{"compound": "cubic Sc2O3", "system": "point defect N(i), at the lowest point of the migration energy curve", "method": "HSE06", "remark": "a rival form or path lies close; not checked against measurements", "relaxation volume in charge state +3 with the Fermi level at the valence band maximum [Å³]": 13.6, "ΔV_rel (q = +3, E_F = E_C) [Å³]": 17.6}
{"compound": "HfZrO4", "space_group": "Pc", "system": "C on O's site next to Mg on Hf's site, an ordered alloy, in its lowest form at each charge", "method": "r2SCAN", "remark": "not checked against measurements", "relaxation volume in charge state +2 with the Fermi level at the valence band maximum [Å³]": 4.4, "ΔV_rel (q = +2, E_F = E_C) [Å³]": 8.5, "change in formation energy per unit tensile biaxial strain in the (001) plane for charge state +2 with the Fermi level at the valence band maximum [meV/%]": -69, "slope of defect formation energy vs. tensile strain, uniaxial stress along [100], charge +2, Fermi level at the valence band edge [meV/%]": -24}
{"compound": "wurtzite GaN", "space_group": "P63mc", "system": "Sn on Ga's site next to Zn on Ga's site, in its lowest form at each charge", "method": "DD-r2SCAN", "remark": "not checked against measurements", "relaxation volume in charge state 0 [Å³]": 7.9, "rate of change of formation energy with (001) in-plane biaxial tensile strain at charge 0 [meV/%]": -162, "lowest slope of formation energy vs. tensile strain among defect orientations, uniaxial stress along [100], charge 0 [meV/%]": -56, "dE_f/dε for uniaxial stress ∥ [100] (ε > 0 in tension, q = 0, max. over orientations) [meV/%]": -54}
{"compound": "4H-SiC", "space_group": "P63mc", "system": "Al on Si's site next to Mg on Si's site, in its lowest form at each charge", "method": "DD-r2SCAN", "remark": "the spin is unsure; not checked against measurements", "relaxation volume in charge state 0 [Å³]": 11.0, "rate of change of formation energy with (001) in-plane biaxial tensile strain at charge 0 [meV/%]": -300, "lowest slope of formation energy vs. tensile strain among defect orientations, uniaxial stress along [100], charge 0 [meV/%]": -123, "dE_f/dε for uniaxial stress ∥ [100] (ε > 0 in tension, q = 0, max. over orientations) [meV/%]": -113}